{"compound": "P1 Pd5 Ti1", "space_group": "P4/mmm, no. 123", "method": "GGA-PBEsol", "E_form [eV per atom]": -0.6}
{"compound": "Cd3 Cl4 Hg1 Tl4", "space_group": "I-42m, no. 121", "system": "(001) biaxial strain, ε = +2.4%", "method": "HSE", "strain energy [meV atom⁻¹]": 4.480, "half-trace of the in-plane stress tensor (compression negative) [GPa]": 0.914}